First-principles data

[PET-OMat-S (machine-learned potential)] Al5 In1 P1 Sb5 in P3m1 (remark: without LO-TO splitting): highest-frequency Γ mode without LO–TO splitting = 408 1/cm
[PET-OMat-S (machine-learned potential)] As3 Ga6 In1 P4 in R3m (remark: without LO-TO splitting): highest-frequency Γ mode without LO–TO splitting = 358 1/cm
[PET-OMat-S (machine-learned potential)] N5 Nb4 Zr1 in C2/m (remark: without LO-TO splitting): highest-frequency Γ mode without LO–TO splitting = 588 1/cm
[MACE-MPA-0 (machine-learned potential)] Co2 Mo3 Pt3 in Pmm2 (remark: without LO-TO splitting): highest-frequency Γ mode without LO–TO splitting = 192 1/cm
[SevenNet-l3i5 (machine-learned potential)] WMoRuCu in Pmm2 (remark: without LO-TO splitting): highest-frequency Γ mode without LO–TO splitting = 231 1/cm
[rigid-ion Morse (force field)] Ge2 O6 Zr1 in P-31m (remark: without LO-TO splitting): highest-frequency Γ mode without LO–TO splitting = 913 1/cm
[r2SCAN+D3(BJ)] Pt3 S3 Se5 Ti1 in P3m1 (remark: without LO-TO splitting): highest-frequency Γ mode without LO–TO splitting = 330 1/cm
[DFT (PBEsol)] YPt2Ge2 in P4/nmm, at 6 GPa (remark: without LO-TO splitting): highest-frequency Γ mode without LO–TO splitting = 291 1/cm
[DFT (PBEsol)] Te1 V3 in I-42m (remark: without LO-TO splitting): highest-frequency Γ mode without LO–TO splitting = 328 1/cm
[MACE-MPA-0 (machine-learned potential)] Cu1 O6 Pt1 Sb2 in R3 (remark: without LO-TO splitting): highest-frequency Γ mode without LO–TO splitting = 577 1/cm
[vdW-DF-C09] Ba2 Ge1 Si1 Sr2 in P-4m2 (remark: without LO-TO splitting): highest-frequency Γ mode without LO–TO splitting = 200 1/cm
[PET-MAD-S 1.6+D3(BJ) (machine-learned potential)] At2 Cl1 Lu1 in R3m (remark: without LO-TO splitting): highest-frequency Γ mode without LO–TO splitting = 272 1/cm
[r2SCAN+D3(BJ)] C14H16N2O6 in P-1, at 4 GPa (remark: without LO-TO splitting): highest-frequency Γ mode without LO–TO splitting = 3649 1/cm
[DFT (PBEsol)] K2 N6 Ta1 Zr1 in Fm-3m (remark: without LO-TO splitting): highest-frequency Γ mode without LO–TO splitting = 795 1/cm
[MACE-MPA-0 (machine-learned potential)] Ge2Si7C in Imm2 (remark: without LO-TO splitting): highest-frequency Γ mode without LO–TO splitting = 493 1/cm
[MACE-MPA-0 (machine-learned potential)] Co1 Cu1 Ru1 Ta1 in Pmmm (remark: without LO-TO splitting): highest-frequency Γ mode without LO–TO splitting = 241 1/cm
[PET-MAD-S 1.6 (machine-learned potential)] Au6 La2 Tl1 in P-3m1 (remark: without LO-TO splitting): highest-frequency Γ mode without LO–TO splitting = 137 1/cm
[r2SCAN meta-GGA] Ga2NSb in P3m1, at 5 GPa (remark: without LO-TO splitting): highest-frequency Γ mode without LO–TO splitting = 587 1/cm
[PET-OMAD-S (machine-learned potential)] Mo5 Ta3 in Imm2 (remark: without LO-TO splitting): highest-frequency Γ mode without LO–TO splitting = 252 1/cm
[rVV10] C2Cl4N3P in Cmcm, at 4 GPa (remark: without LO-TO splitting): highest-frequency Γ mode without LO–TO splitting = 1501 1/cm
[PET-MAD-S 1.6 (machine-learned potential)] MgSiSbAs in I212121 (remark: without LO-TO splitting): highest-frequency Γ mode without LO–TO splitting = 362 1/cm
[MACE-MPA-0 (machine-learned potential)] Cd2 Hg1 Mg1 S4 in I-42m (remark: without LO-TO splitting): highest-frequency Γ mode without LO–TO splitting = 306 1/cm
[PET-OMat-S (machine-learned potential)] La4Zn3Cu in Pmm2 (remark: without LO-TO splitting): highest-frequency Γ mode without LO–TO splitting = 160 1/cm
[SevenNet-l3i5 (machine-learned potential)] CaPbSeO6 in P312 (remark: without LO-TO splitting): highest-frequency Γ mode without LO–TO splitting = 606 1/cm
[SOGGA] Co3GaC in Pm-3m (remark: without LO-TO splitting): highest-frequency Γ mode without LO–TO splitting = 685 1/cm
[HSE06 hybrid DFT] C1 Co1 Mg1 Rh2 in P4/mmm (remark: doubtful: the run may have ended in a false, metastable or unconverged electronic or spin state; without LO-TO splitting): highest-frequency Γ mode without LO–TO splitting = 548 1/cm
[MACE-MPA-0 (machine-learned potential)] Ga1 Ni2 S4 in Fd-3m (remark: without LO-TO splitting): highest-frequency Γ mode without LO–TO splitting = 332 1/cm
[HSE06 hybrid DFT] RuNi3Al4 in P4/mmm (remark: without LO-TO splitting): highest-frequency Γ mode without LO–TO splitting = 428 1/cm
[SevenNet-0 (machine-learned potential)] F6 Li1 Pt1 Rb1 in P312 (remark: without LO-TO splitting): highest-frequency Γ mode without LO–TO splitting = 562 1/cm
[r2SCAN meta-GGA] Na2 Ni1 S2 in Ibam (remark: not the ground state; doubtful; without LO-TO splitting): highest-frequency Γ mode without LO–TO splitting = 319 1/cm
[r2SCAN meta-GGA] Ge1 I4 Tl2 in I4/mmm (remark: without LO-TO splitting): highest-frequency Γ mode without LO–TO splitting = 97 1/cm
[CHGNet 0.3.0 (machine-learned potential)] ordered Ge0.75Si0.25 in P2_1/m, +2% biaxial strain in the (001) plane, other dimensions held (remark: without LO-TO splitting): highest-frequency Γ mode without LO–TO splitting = 366 1/cm